orthorhombic BiCdNa2KO (Cmcm); r²SCAN+rVV10; calculated density: 4.73 g cm⁻³; cohesive energy: 2.45 eV/atom; total density of states (TDOS) at EF: 0.043 per eV per atom
monoclinic InScBa3Sb4 (Cc); r²SCAN; E_f: -1.1 eV/atom
triclinic In2FeSiSe6 (P1); r²SCAN+rVV10; average volume per atom: 26 Å3/atom
SiTeSe (P21/c); r²SCAN+rVV10; average volume per atom: 31 Å3/atom
Sr3SnOS4 (Pnma); r²SCAN; average volume per atom: 26 Å3/atom
rhombohedral MoFe2O6 (R3m); r²SCAN+U, by a search for non-collinear orders; total magnetic moment allowing for noncollinear order: 0.00 μB per formula unit
AgHg2InSe4 (I-42m); r²SCAN+rVV10; average volume per atom: 28 Å3/atom
(010) monoclinic W2Tl2O7 surface (P21/c); r²SCAN; surface energy: 0.2 J/m²